Simulation summary

With r2SCAN+rVV10, we obtain for a surface O atom (bonded to 2 Hf, and to Hf of the adsorbate; 2.2 Å below the adsorbate-free surface's top heavy atom) beside the adsorbed product of the step O-H* + O-Hf(NMe2)3* → (O)2Hf(NMe2)2* + HNMe2 (earlier: Hf(NMe2)4 binds at O-H and loses NMe2 as HNMe2) on amorphous HfO2 surface at a coverage of 6.7 OH per nm² (adsorbed at a surface density of 0.84 × 10¹⁴ per cm²) (remark: one small patch, and a learned potential made the glass; the product may have lower forms) a shortest O-Hf bond distance of 1.96 Å, a maximum O–Hf bond length of 2.01 Å and a bond length between surface O and adsorbate Hf of 2.33 Å.